N12 predicts that Pu3Si2 (space group #127) has an energy of formation of -0.7 eV per atom.
r2SCAN meta-GGA gives La3Al15Hf5O37 (space group #9) (remark: doubtful: the cell isn't fully relaxed) a volume of 11 Å³ per atom.